Simulation summary

Task: estimate the r2SCAN+rVV10//rev-vdW-DF2 result for the reaction AlCpI2* → AlI2* + (Cp)* on Al-terminated NiAl(100) (remark: the same calculation in rev-vdW-DF2 missed its lab check; the top lies below the separated reactants or products).
Answer: energy of the transition state relative to the gas-phase reactant -3.49 eV

Task: estimate the RPBE//rev-vdW-DF2 result for the reaction Ru(hfac)2(CO)2* → Ru(hfac)2(CO)* + CO* on Ru(0001) precovered with 23.9 B per nm² (1.59 nm² cell, hfac: hexafluoroacetylacetonate) (remark: the barrier may be too high, as the path starts above the reactants' lowest state; the search may have missed a lower arrangement of the layer).
Answer: energy of the transition state relative to the gas-phase reactant 2.58 eV and energy of the transition state less that on the clean surface, both relative to the gas 2.03 eV